DFT results

## tetragonal Hg₂SiS₄ (space group No. 121)
SevenNet-0+D3(BJ) (machine-learned potential) results
bulk modulus: 31 GPa

## triclinic SnPb₅O₈ (space group No. 2)
rVV10 results
bulk modulus: 30 GPa

## rhombohedral Mg₂Zn₂Se₃Te (space group No. 160)
DFT (PBEsol) results
bulk modulus: 51 GPa

## tetragonal ordered Mg₀.₅Cd₀.₅Sc (space group No. 123)
DFT (PBEsol) results
bulk modulus: 63 GPa

## cubic MgIrCuGa (space group No. 216)
MACE-MPA-0 (machine-learned potential) results
bulk modulus: 129 GPa

## tetragonal KMg₄Bi₃ (space group No. 123)
AM05 results
bulk modulus: 23 GPa

## tetragonal ordered Ta₀.₂₅Nb₀.₇₅C (space group No. 139)
PET-OMat-S (machine-learned potential) results
bulk modulus: 293 GPa

## trigonal ZrTiMoN₃ (space group No. 149)
PET-OMat-S (machine-learned potential) results
bulk modulus: 264 GPa

## Ti3Mo3PtAl (space group R3)
DFT (PBEsol) results
bulk modulus: 202 GPa

## cubic K₃OBr (space group No. 221)
DFT (PBEsol) results
bulk modulus: 22 GPa

## tetragonal NaInSi (space group No. 129)
DFT (LDA) results
bulk modulus: 38 GPa

## hexagonal LaAg₅ (space group No. 191)
DFT (PBEsol) results
bulk modulus: 93 GPa

## RuAl2 (space group Fddd), at 8 GPa
DFT (LDA) results
bulk modulus: 223 GPa

## tetragonal TiRh₂Zn (space group No. 123)
hybrid DFT (HSE06) results
bulk modulus: 203 GPa

## trigonal CsTlZrF₆ (space group No. 149)
DFT (PBEsol) results
bulk modulus: 15 GPa

## rhombohedral ordered CdSe₀.₈Te₀.₂ (space group No. 166)
PET-MAD-S 1.6 (machine-learned potential) results
bulk modulus: 61 GPa

## tetragonal LaTi₂Si₂C (space group No. 123)
DFT (r2SCAN) results
bulk modulus: 135 GPa

## TiIn3 (space group I4/mmm)
PET-MAD-S 1.6 (machine-learned potential) results
bulk modulus: 71 GPa

## cubic Mg₃InN (space group No. 221)
DFT (LDA) results
bulk modulus: 79 GPa

## triclinic RbCdIrBrCl₅ (space group No. 1)
DFT (PBEsol) results
bulk modulus: 17 GPa

## tetragonal Sc₃NiAu₂ (space group No. 123)
PET-OMat-S (machine-learned potential) results
bulk modulus: 104 GPa

## monoclinic Hg₃SSe₂ (space group No. 9)
MACE-MPA-0 (machine-learned potential) results
bulk modulus: 42 GPa

## monoclinic NaAlSe₂O₈ (space group No. 12)
DFT (PBEsol) results
bulk modulus: 40 GPa

## tetragonal KCs₄CuO₂Se (space group No. 123)
DFT (PBEsol) results
bulk modulus: 22 GPa

## monoclinic ordered Si₀.₂₅Ge₀.₇₅O₂ (space group No. 5)
DFT (r2SCAN) results
bulk modulus: 19 GPa

## tetragonal MgHgSn₂P₄ (space group No. 82)
DFT (PBEsol) results
bulk modulus: 63 GPa

## monoclinic In₂BiSbTe₄ (space group No. 10)
PET-OMAD-S (machine-learned potential) results
bulk modulus: 39 GPa

## Ba2Ca8ZnCd (space group I4/mmm)
optB88-vdW results
bulk modulus: 18 GPa

## tetragonal La₃Ni₂Au (space group No. 123)
HISS results
bulk modulus: 68 GPa

## orthorhombic Cd₂Zn₂STe₃ (space group No. 38)
DFT (PBEsol) results
bulk modulus: 49 GPa

## trigonal Ge₃Ga₃Sb₃SeS₂ (space group No. 157)
HSE06+D3(BJ) results
bulk modulus: 36 GPa

## WAgGa (space group P4/nmm)
PET-MAD-S 1.6 (machine-learned potential) results
bulk modulus: 132 GPa